Computed values

HSE06 hybrid DFT gives an O vacancy with 2 N in place of 2 O beside it near the interface of amorphous HfO2 on amorphous In2O3 (z = 0.0 Å into amorphous HfO2, with z = 0 at interface 1) (remark: one site in one model; shallow levels aren't counted; the defect moves or rebonds away from this site; includes a wider rearrangement of the stack) a stable charge with the Fermi level at the VBM of amorphous In2O3 of 4 e and a stable charge with the Fermi level at the CBM of amorphous In2O3 of 3 e.